Computed values

zinc-blende GaAs (F-43m), -2.4% uniaxial strain along [110] by DFT-r2SCAN -> energy relative to the unstrained cell 5.134 meV/atom, uniaxial stress, positive in tension -3.092 GPa